Calculated properties

Calculations on the reaction [C6H17N2Si]* + Ta(NMe2)5 → NMe2* + [C6H17N2Si]Ta(NMe2)4* (Ta(NMe2)5 = pentakis(dimethylamido)tantalum) at a full inhibitor layer of bis(dimethylamino)dimethylsilane (bound by SiMe2(NMe2)2 → SiC6H17N2* + ½ H2; 1.9 per nm²), less one molecule per cell, on bare Ru(0001) surface (lateral cell area: 1.57 nm²) with optB88-vdW//r2SCAN+rVV10 (remark: not checked against measurements; a structure isn't fully relaxed; from a constrained structure, not a true saddle) yield a transition-state energy (relative to the separated reactants) of 1.79 eV and an activation barrier (from the adsorbed state) of 3.20 eV.